{"formula": "NbRu4Al3", "sg": "Cmmm", "xc": "PET-MAD-S 1.6 (machine-learned potential)", "bulk modulus B0 [GPa]": 203}